First-principles data

* F-43m SiGe containing 7.3×10²⁰ cm⁻³ of Bi_Ge defects (3.12% of Ge sites), ordered alloy, neutral dopants in a periodic supercell, undoped r2SCAN lattice parameters, without SOC: LAK on r²SCAN geometries (remark: not checked against measurements) Fermi level above the conduction band edge 0.200 eV
* As-substituted 4H-SiC (P63mc, 6.25% of Si atoms replaced, dopant density 3.0×10²¹ cm⁻³), ordered array of neutral impurities on quasi-cubic (k) sites, 4 nearest-neighbor C, pure host's r2SCAN lattice, local symmetry 3m, spin-orbit coupling neglected: TASK on r²SCAN geometries (remark: not checked against measurements; another form is close in energy, and other methods may prefer it; the band is ill-defined at some k-points; the Fermi level is uncertain) Fermi level above the conduction band edge 0.435 eV
* silicon-doped P6₃mc GaN with 1.39% substitution on the gallium sublattice (6.1×10²⁰ dopant atoms/cm³), neutral dopants on a regular lattice, r2SCAN cell of the dopant-free crystal, SOC off: r2SCAN (remark: not checked against measurements) Fermi level above the conduction band edge (undoped host with as many electrons in jellium) 0.970 eV
* titanium-doped P6₃mc ZnO with 2.08% substitution on the zinc sublattice (8.8×10²⁰ dopant atoms/cm³), neutral dopants on a regular lattice, r2SCAN cell of the dopant-free crystal, SOC off: TASK on r²SCAN geometries (remark: not checked against measurements) Fermi level above the conduction band edge (undoped host with as many electrons in jellium) 1.419 eV
* 3C-SiC (F-43m) with P on 6.25% of the C sites (3.0×10²¹ cm⁻³), periodic array of neutral dopants, at the undoped r2SCAN lattice, no spin-orbit coupling: LAK on r²SCAN geometries (remark: not checked against measurements) Fermi level above the conduction band edge (undoped host with as many electrons in jellium) 0.952 eV
* F-43m SiGe containing 2.2×10²⁰ cm⁻³ of P_Ge defects (0.926% of Ge sites), ordered alloy, neutral dopants in a periodic supercell, undoped r2SCAN lattice parameters, without SOC: TASK on r²SCAN geometries (remark: not checked against measurements) Fermi level above the conduction band edge (undoped host with as many electrons in jellium) 0.103 eV
* MoSe2 (2H polytype, P63/mmc) containing 3.2×10²⁰ Re atoms per cm³ on 2% of its Mo lattice sites, layered bulk, neutral dopants in a periodic supercell, undoped r2SCAN+rVV10 lattice parameters, without SOC: r²SCAN on r²SCAN+rVV10 geometries (remark: not checked against measurements) Fermi level above the conduction band edge (undoped host with as many electrons in rigid bands) 0.083 eV, density of states at the Fermi level (undoped host with as many electrons in rigid bands) 6.1e+21 per eV per cm³
* InGaZnO4 (R3m) with W on 11.1% of the Ga sites (1.4×10²¹ cm⁻³), crystal with Ga and Zn in separate layers, periodic array of neutral dopants, at the undoped r2SCAN lattice, site symmetry m, no spin-orbit coupling: r2SCAN (remark: not checked against measurements; another form is close in energy, and other methods may prefer it) Fermi level above the conduction band edge (undoped host with as many electrons in rigid bands) 1.338 eV, density of states at the Fermi level (undoped host with as many electrons in rigid bands) 2.1e+21 per eV per cm³
* ZnO (P63mc) at a doping level of 1.2×10²¹ cm⁻³ (2.78% substitution of Zn by Y), neutral dopants on a regular lattice, r2SCAN cell of the dopant-free crystal, SOC off: TASK on r²SCAN geometries (remark: not checked against measurements) Fermi level above the conduction band edge 1.124 eV
* F-43m InAs containing 6.6×10²⁰ cm⁻³ of Te_As defects (3.7% of As sites), periodic doping, neutral charge state, lattice vectors held at pristine r2SCAN+rVV10 values, SOC off: HSE06 on r²SCAN geometries (remark: not checked against measurements; the sampled k-points may miss some valleys) Fermi level above the conduction band edge (undoped host with as many electrons in jellium) 1.402 eV
* ZnO (P63mc) with Lu on 2.78% of the Zn sites (1.2×10²¹ cm⁻³), periodic array of neutral dopants, at the undoped r2SCAN lattice, no spin-orbit coupling: TASK on r²SCAN geometries (remark: not checked against measurements) Fermi level above the conduction band edge 1.129 eV
* ZnO (P63mc) at a doping level of 2.6×10²¹ cm⁻³ (6.25% substitution of O by H), periodic impurity array (q = 0), undoped r2SCAN latt. params., site sym. 3m, w/o SOC: TASK on r²SCAN geometries (remark: not checked against measurements; another form is close in energy, and other methods may prefer it) Fermi level above the conduction band edge (undoped host with as many electrons in rigid bands) 1.711 eV, density of states at the Fermi level (undoped host with as many electrons in rigid bands) 3.2e+21 per eV per cm³
* 3C polytype of SiC (F-43m) in which antimony substitutes for 0.926% of the silicon atoms (4.5×10²⁰ dopants per cm³), neutral dopants on a regular lattice, r2SCAN cell of the dopant-free crystal, SOC off: r2SCAN (remark: not checked against measurements) Fermi level above the conduction band edge (undoped host with as many electrons in rigid bands) 0.305 eV, density of states at the Fermi level (undoped host with as many electrons in rigid bands) 2.3e+21 per eV per cm³
* oxygen-doped P6₃mc GaN with 1.39% substitution on the nitrogen sublattice (6.1×10²⁰ dopant atoms/cm³), neutral dopants on a regular lattice, r2SCAN cell of the dopant-free crystal, SOC off: r2SCAN (remark: not checked against measurements) Fermi level above the conduction band edge 0.947 eV
* Ge (Fd-3m) doped with 0.781 at.% substitutional Bi (3.4×10²⁰ cm⁻³), periodically repeated neutral dopants, lattice constants fixed at the undoped r2SCAN values, no SOC, L-point conduction band edge: HSE06 on r²SCAN geometries (remark: not checked against measurements; the sampled k-points may miss some valleys) Fermi level above the conduction band edge 0.285 eV
* SnO2 (P42/mnm) with a substitutional hydrogen concentration of 1.1×10²¹ cm⁻³ (2.08% of the oxygen positions), neutral dopants on a regular lattice, r2SCAN cell of the dopant-free crystal, SOC off: LAK on r²SCAN geometries (remark: not checked against measurements) Fermi level above the conduction band edge (undoped host with as many electrons in rigid bands) 1.250 eV, density of states at the Fermi level (undoped host with as many electrons in rigid bands) 1.8e+21 per eV per cm³
* ZnO (P63mc) at a doping level of 1.2×10²¹ cm⁻³ (2.78% substitution of Zn by Sc), neutral dopants on a regular lattice, r2SCAN cell of the dopant-free crystal, SOC off: TASK on r²SCAN geometries (remark: not checked against measurements) Fermi level above the conduction band edge (undoped host with as many electrons in rigid bands) 1.139 eV, density of states at the Fermi level (undoped host with as many electrons in rigid bands) 2e+21 per eV per cm³
* monoclinic β-Ga2O3 (C2/m) with 5.56% of the O atoms replaced by Cl (3.2×10²¹ cm⁻³), periodic array of neutral dopants, site beside 3 Ga (1 of them tetrahedral), at the undoped r2SCAN lattice, no spin-orbit coupling: LAK on r²SCAN geometries (remark: not checked against measurements) Fermi level above the conduction band edge (undoped host with as many electrons in rigid bands) 1.880 eV, density of states at the Fermi level (undoped host with as many electrons in rigid bands) 3.6e+21 per eV per cm³
* F-43m SiGe containing 7.3×10²⁰ cm⁻³ of P_Ge defects (3.12% of Ge sites), ordered alloy, neutral dopants in a periodic supercell, undoped r2SCAN lattice parameters, without SOC: LAK on r²SCAN geometries (remark: not checked against measurements) Fermi level above the conduction band edge 0.210 eV
* F-43m InAs containing 6.6×10²⁰ cm⁻³ of Sn_In defects (3.7% of In sites), periodic doping, neutral charge state, lattice vectors held at pristine r2SCAN+rVV10 values, SOC off: HSE06 on r²SCAN geometries (remark: not checked against measurements) Fermi level above the conduction band edge (undoped host with as many electrons in rigid bands) 1.391 eV, density of states at the Fermi level (undoped host with as many electrons in rigid bands) 3.3e+21 per eV per cm³
* F-doped SnO2 (P42/mnm, 1.56% of O sites substituted, 8.6×10²⁰ cm⁻³), neutral dopants on a regular lattice, r2SCAN cell of the dopant-free crystal, SOC off: r2SCAN (remark: not checked against measurements) Fermi level above the conduction band edge 1.105 eV
* 3C polytype of SiC (F-43m) in which antimony substitutes for 1.56% of the silicon atoms (7.6×10²⁰ dopants per cm³), neutral dopants on a regular lattice, r2SCAN cell of the dopant-free crystal, SOC off: TASK on r²SCAN geometries (remark: not checked against measurements) Fermi level above the conduction band edge (undoped host with as many electrons in jellium) 0.451 eV
* monoclinic β-Ga2O3 (C2/m) with 4.17% of the Ga atoms replaced by Si (1.6×10²¹ cm⁻³), uncharged dopants in a regular array, each next to 4 oxygen atoms, r2SCAN lattice as before doping, mirror-only site symmetry, SOC ignored: TASK on r²SCAN geometries (remark: not checked against measurements) Fermi level above the conduction band edge 1.266 eV
* aluminum-doped P6₃mc ZnO with 2.08% substitution on the zinc sublattice (8.8×10²⁰ dopant atoms/cm³), neutral dopants on a regular lattice, r2SCAN cell of the dopant-free crystal, SOC off: r2SCAN (remark: not checked against measurements) Fermi level above the conduction band edge (undoped host with as many electrons in jellium) 1.064 eV
* 3C polytype of SiC (F-43m) in which nitrogen substitutes for 0.926% of the carbon atoms (4.5×10²⁰ dopants per cm³), neutral dopants on a regular lattice, r2SCAN cell of the dopant-free crystal, SOC off: r2SCAN (remark: not checked against measurements) Fermi level above the conduction band edge 0.296 eV
* F-43m 3C-SiC with As impurities filling 3.12% of the Si sites (N_As = 1.5×10²¹ cm⁻³), neutral dopants on a regular lattice, r2SCAN cell of the dopant-free crystal, SOC off: r2SCAN (remark: not checked against measurements) Fermi level above the conduction band edge (undoped host with as many electrons in jellium) 0.644 eV
* C2/m β-Ga2O3 with 2.5% Hf substitution on the Ga sublattice (9.5×10²⁰ dopants/cm³), r2SCAN cell dimensions of the dopant-free crystal, periodic neutral dopants on 6-coordinate sites with O ligands, spin-orbit effects excluded: TASK on r²SCAN geometries (remark: not checked against measurements) Fermi level above the conduction band edge (undoped host with as many electrons in jellium) 0.976 eV
* InGaZnO4:Zr (R3m, 25% substitution on the Ga site, [Zr] = 3.1×10²¹ cm⁻³), crystal with separate Ga and Zn layers, neutral dopants in a periodic supercell, undoped r2SCAN lattice parameters, without SOC: TASK on r²SCAN geometries (remark: not checked against measurements; the Fermi level is uncertain) Fermi level above the conduction band edge 1.835 eV
* monoclinic β-Ga2O3 (C2/m) with 8.33% of the Ga atoms replaced by Ta (3.2×10²¹ cm⁻³), r2SCAN cell dimensions of the dopant-free crystal, periodic neutral dopants on 6-coordinate sites with O ligands, spin-orbit effects excluded: HSE06 on r²SCAN geometries (remark: not checked against measurements; dopant states pin the Fermi level, so the carrier count is an estimate) Fermi level above the conduction band edge (undoped host with as many electrons in rigid bands) 1.553 eV, density of states at the Fermi level (undoped host with as many electrons in rigid bands) 2.6e+21 per eV per cm³
* SnO2 (P42/mnm) with a substitutional chlorine concentration of 1.7×10²¹ cm⁻³ (3.12% of the oxygen positions), non-SOC calculation, ordered array of charge-neutral dopants, local symmetry C2v, undoped lattice constants from r2SCAN: HSE06 on r²SCAN geometries (remark: not checked against measurements; another form is close in energy, and other methods may prefer it) Fermi level above the conduction band edge 1.633 eV
* F-43m SiGe containing 7.3×10²⁰ cm⁻³ of Bi_Si defects (3.12% of Si sites), ordered alloy, neutral dopants in a periodic supercell, undoped r2SCAN lattice parameters, without SOC: r2SCAN (remark: not checked against measurements; the Fermi level is uncertain) Fermi level above the conduction band edge 0.211 eV
* InGaZnO4:H (R3m, 2.78% substitution on the O site, [H] = 1.4×10²¹ cm⁻³), crystal with Ga and Zn in separate layers, periodic array of neutral dopants, site beside 1 Ga and 3 Zn, at the undoped r2SCAN lattice, site symmetry m, no spin-orbit coupling: TASK on r²SCAN geometries (remark: not checked against measurements) Fermi level above the conduction band edge (undoped host with as many electrons in jellium) 1.262 eV